[a mean-field microkinetic model on r2SCAN+rVV10//rev-vdW-DF2 (worse than guessing on published processes)] Ir thermal ALD process IrH(PF3)4/O2/NH3 on Ir(111), doses: 10 Pa for 2 s then 100 Pa for 10 s then 100 Pa for 10 s, with 5 s purges (remark: this model missed its lab check; unlimited, CVD-like growth from an endless supply of gas; not yet steady): net Ir atom uptake per ALD cycle at 300 °C = 0.42 atoms/nm²